First-principles data

We ran DFT-r2SCAN on Al on Ru's site in amorphous Ru72B28 (mean over sites) (remark: not checked against measurements; a learned potential made the glass; sites were chosen for an easy hop of the host's atom) and found that its barrier to hop into a neighbouring Ru vacancy is 0.36 eV. When an Rh atom occupying an Ru site in amorphous Ru46W28N26 (mean value over the sites sampled) is calculated with PBEsol on r2SCAN geometries (remark: not checked against measurements; a learned potential made the glass; some hops end in hardly any well; only 2 sites gave a value; sites were chosen for an easy hop of the host's atom), the barrier to hop into a neighbouring Ru vacancy is 0.63 eV and the activation energy of the vacancy hop relative to Ru's own (barrier difference less binding) is -0.37 eV. When an W atom occupying an Ru site in amorphous Ru72B28 (mean value over the sites sampled) is calculated with RPBE on r2SCAN geometries (remark: not checked against measurements; a learned potential made the glass; other atoms move most in some hops; sites were chosen for an easy hop of the host's atom), the barrier to hop into a neighbouring Ru vacancy is 0.72 eV. When an Ta atom occupying an Ru site in amorphous Ru37Ta37N26 (mean value over the sites sampled) is calculated with PBEsol on r2SCAN geometries (remark: not checked against measurements; a learned potential made the glass; some hops end in hardly any well; only 1 site gave a value; sites were chosen for an easy hop of the host's atom), the barrier to hop into a neighbouring Ru vacancy is 1.27 eV and the activation energy of the vacancy hop relative to Ru's own (barrier difference less binding) is -0.67 eV.